First-principles data

| compound | case | method | remark | Bader charge of the N solute [e] | Voronoi volume of the N solute [Å³] |
|---|---|---|---|---|---|
| N at the coincidence interface of Ir(111) with N-terminated WC-type TaN(0001) | solute at its lowest-energy site, one per 1.02 nm², with TaN strained 2.7% and 2.7% to fit a 16:13 surface-cell match at 13.9° rotation | r²SCAN | an idealized interface, with no sites tried inside the TaN | -0.75 | 13.6 |